Calculated properties

formula; symmetry; system; functional; remark; result
SrSn2Ge2(10-11) slab; P-3m1, No. 164; 10.6 Å film; MS0; -; vacuum work function 3.89 eV
CaGeO3(001) slab; C2/c, No. 15; 10.7 Å film; r²SCAN; -; electron affinity χ 2.51 eV
Si15C; Cmm2, No. 35; neutral carbon self-interstitial, 32-atom cell, Si-rich; GGA-PBEsol; -; E_form 1.49 eV
LaMnRuP2; I-4m2, No. 119; -; MACE-MPA-0 (machine-learned potential); "doubtful: it relaxed to a cell whose proportions differ from the given one's by over 8%; without LO-TO splitting"; highest-frequency Γ mode without LO–TO splitting 308 cm^-1
Ca2PtAu; Fm-3m; neutral Au-on-Pt antisite, 32-atom cell, from the pure elements; GGA-PBEsol; -; E_form 0.21 eV
Ti2ZnAl2Ga; P2/m, No. 10; -; PET-OMAD-S (machine-learned potential); -; ΔE_mix vs. Cmmm Ti2ZnAl3 and Cmmm Ti2ZnGa3 -3.917 meV per atom
BaPbCa2Te4; P4/mmm, No. 123; -; B3PW91; doubtful: it includes the strain energy of another functional's geometry; ΔE_mix vs. P4/mmm BaCaTe2 and P4/mmm PbCaTe2 18.17 meV per atom
BaSrZnBi2; Cmc21, No. 36; -; HSE; -; volume per atom 35.9 A^3/atom
SrZn2Al5; Immm, No. 71; thallium-for-aluminum substitution (7-fold site), 1 in 20; GGA-PBEsol; -; average DOS within approximately ±0.4 eV of the Fermi level 0.305 states/eV per atom
YTi6Sn4(10-11) slab; R-3m, No. 166; 14.5 Å film; HSE03; -; average DOS within approximately ±0.2 eV of the Fermi level 0.829 states/eV per atom
Na2Li2CaBi2; R-3m, No. 166; silicon-for-bismuth substitution, 1 in 8; r²SCAN; -; "unit-cell edge length a 4.922 Å; c-axis lattice parameter 25.96 Å; mean dopant–neighbour distance over the 3 closest atoms 2.723 Å; relative change in volume per atom -2.300 %"
SrCa5Mg4(110) slab; P4/mmm, No. 123; 5.6 Å film; HSE; -; average DOS within approximately ±0.2 eV of the Fermi level 0.787 states/eV per atom